cubic AgGdFr2Cl6 (No. 225) was studied in r2SCAN+rVV10 shifted to the HSE06 gap, where its refractive index at long wavelengths equals 1.72, its electronic permittivity equals 2.96, its refractive index at 589 nm equals 1.74, its Abbe number equals 53, its onset of direct absorption at 1 per μm equals 5.61 eV and its calculated onset above band gap equals 0.47 eV.
Within r2SCAN+rVV10 shifted to the HSE06 gap, claudetite (diarsenic trioxide) (No. 14) is found to have a refractive index at long wavelengths of 1.96, an electronic permittivity of 3.83, a refractive index at 589 nm of 2.00, a birefringence at long wavelengths of 0.061, a birefringence at 589 nm of 0.067 and a Abbe number of 29. In the lab, As2O3 (P21/c) shows a refractive index of 1.92 (claudetite, at 589 nm, anisotropic crystal) and a size of the birefringence of 0.14 (claudetite, greatest minus least index).